Computed values

cubic In<sub>2</sub>O<sub>3</sub>, palladium substituting for indium, charge 0, spin 1/2, on the In site with 6 O at a mean 2.18 Å, about Ci symmetry, nucleus: Pd with 6 O at 2.06 to 2.27 Å, part of the defect and with the most spin | DFT-HSE06 (remark: transition-metal guests' couplings missed their lab check; the orbital term is left out, and may be large) | dipolar ¹⁰⁵Pd hyperfine coupling constant T (A∥ = A<sub>iso</sub> + 2T): -36.5 MHz